cubic caesium lead fluoride ((001)-plane biaxial strain: -0.75%) was studied in DFT-PBE (remark: doubtful), where its softest optical mode frequency at q = 0 (negative if unstable) equals -37.71 cm-1.
Within DFT-PBE, orthorhombic intermetallic TiWAl$_4$ [#22] is found to have an average volume per atom of 16 Å3/atom.
Within DFT-PBE, orthorhombic zirconium titanium nitride ZrTi$_3$N$_4$ [#65] (uniaxially strained by +1% along [100]) is found to have a DOS within ~0.4 eV of E$_F$ of 0.417 states/eV per atom, a strain-induced change in total energy of 1.219 meV/atom and a stress along the uniaxial loading direction (positive for tension) of 3.888 GPa.
orthorhombic vanadium niobium oxide VNbO$_4$ [#65] ((010)-plane biaxial strain: -1%) was studied in DFT-PBE, where its net magnetization equals 0.3 μB/atom.
orthorhombic intermetallic CoIr$_3$ [#47] was studied in DFT-PBE, where its average volume per atom equals 14 Å3/atom.
Within SevenNet-l3i5+D3(BJ) (machine-learned potential), InGa3Se4 [P3m1] is found to have an average volume per atom of 26 Å3/atom.
Within DFT (r2SCAN), monoclinic SiSn [#8] is found to have a mean Sn-site bond distance (CN = 4) of 2.695 Å.
Within DFT-PBEsol, Ge2Sb2STe4 [Cm] is found to have a heat of formation of -0.1 eV per atom.